Calculated properties

Task: estimate the PBE0-D3(BJ)/SMD//B3LYP-D4 with 12 explicit outer waters result for the aqueous equilibrium [ReO3(OH)(H2O)] + Cl⁻ + H⁺ ⇌ [ReO3Cl(H2O)2] (remark: not checked against measurements, and ωB97M-V/SMD's mean absolute error on binding constants is 1.8 log units; a species may have a lower form).
Answer: log K at 25 °C -5.7